Simulation summary

- Sr-Pd-Al compound SrPd₆Al₄ (P-6m2): r²SCAN bulk modulus 127 GPa
- K₂GeI₂Cl₂ (I4/mmm): r2SCAN+rVV10 electron density of states mass 0.77 m_e, effective density of conduction states at 300 K 1.7e+19 per cm³, distance to the next conduction band 0.00 eV, hole mass 0.23 m_e, hole density of states mass 0.79 m_e, effective density of valence states at 300 K 1.8e+19 per cm³